When the point defect Os$_{\mathrm{Ga}}$ in gallium nitride (charge 0, spin 1/2, about Cs symmetry, nucleus: Ga with 4 N at 1.95 to 1.96 Å, 3.21 Å from the atom with the most spin) is calculated with PBEsol on HSE06 geometries (remark: the isotropic part lacks core polarization), the ⁶⁹Ga isotropic hyperfine coupling is 80.6 MHz and the dipolar hyperfine coupling T(⁶⁹Ga) (A∥ = A$_{iso}$ + 2T) is 2.47 MHz.
We ran HSE on a Si$_{\mathrm{Ga}}$-Fe$_{\mathrm{Ga}}$ pair in monoclinic gallium oxide (charge +1, spin 5/2, on the Ga site with 4 O at a mean 1.84 Å and the Ga site with 6 O at a mean 2.00 Å, about Cs symmetry, nucleus: Ga with 4 O at 1.83 to 1.87 Å, 3.34 Å from the atom with the most spin, mean of 2 alike) (remark: the isotropic part lacks core polarization) and found that its ⁶⁹Ga isotropic hyperfine coupling is 3.89 MHz and its dipolar hyperfine coupling T(⁶⁹Ga) (A∥ = A$_{iso}$ + 2T) is 0.74 MHz.
We ran PBEsol on HSE06 geometries on a N$_{\mathrm{As}}$-Ga$_{\mathrm{As}}$ pair in gallium arsenide (charge -1, spin 1/2, about C1 symmetry, nucleus: Ga with 3 As at 2.44 to 2.48 Å and 1 Ga at 2.50 Å, 2.5 Å from the atom with the most spin) (remark: the isotropic part lacks core polarization) and found that its ⁶⁹Ga isotropic hyperfine coupling is 377 MHz and its dipolar hyperfine coupling T(⁶⁹Ga) (A∥ = A$_{iso}$ + 2T) is 43.0 MHz.
When the point defect P$_{\mathrm{Ga}}$ in gallium phosphide (charge -1, spin 1/2, about C3v symmetry, nucleus: Ga with 4 P at 2.32 to 2.38 Å, 4.66 Å from the atom with the most spin, mean of 3 alike) is calculated with PBEsol on HSE06 geometries (remark: the isotropic part lacks core polarization), the ⁶⁹Ga isotropic hyperfine coupling is -4.72 MHz and the dipolar hyperfine coupling T(⁶⁹Ga) (A∥ = A$_{iso}$ + 2T) is 0.33 MHz.
When the point defect Au$_{\mathrm{Ga}}$ in IGZO (P2/m) (Ga and Zn ordered in rows, charge -1, spin 1/2, about Cs symmetry, nucleus: Ga with 5 O at 1.91 to 1.97 Å, 3.12 Å from the atom with the most spin) is calculated with HSE (remark: the isotropic part lacks core polarization), the ⁶⁹Ga isotropic hyperfine coupling is -24.0 MHz and the dipolar hyperfine coupling T(⁶⁹Ga) (A∥ = A$_{iso}$ + 2T) is 0.57 MHz.